Simulation summary

| Crystal | Symmetry | System | Theory | Remark | Substitution energy [eV] |
|---|---|---|---|---|---|
| A15 Mo3Pt | Pm-3n | Sn substituting for Pt, 1 in 8 | r2SCAN | - | 0.69 |
| cubic yttrium sesquioxide | - | Pb_{Y} center (site 1 of 2), substitution level 1/16 | SevenNet-0+D3(BJ) (machine-learned potential) | - | 6.92 |
| δ′-niobium(III) nitride | P63/mmc | Re_{Nb} center, substitution level 1/18 | r2SCAN+SOC | - | 3.86 |
| delta-Pd2Al3 | P-3m1 | Nb_{Pd} center, substitution level 1/18 | rMS-RPBEl | doubtful: it includes the strain energy of another functional's geometry | 3.82 |